Compound; Symmetry; System; Theory; Result
Zn3V; Cmcm, No. 63; -; DFT (LDA); "average DOS within approximately ±0.2 eV of the Fermi level 0.701 states/eV per atom; degree of spin polarisation around EF -16.39 %; largest single-site spin moment (m_max) 0.508 Bohr magnetons"
Sc4B2SbTe; P-6m2, No. 187; on the lattice of Sc4C2SbTe; DFT (LDA); average DOS within approximately ±0.2 eV of the Fermi level 0.758 states/eV per atom